Computed values

| formula | case | functional | remark | D(E) averaged from about 0.2 eV below to about 0.2 eV above E_F [states/eV per atom] |
|---|---|---|---|---|
| AgCu2 | (11-20) film, about 8 Å thick ({211} on the underlying cubic axes), with Rh for the outermost Ag | r2SCAN meta-GGA | doubtful | 0.359 |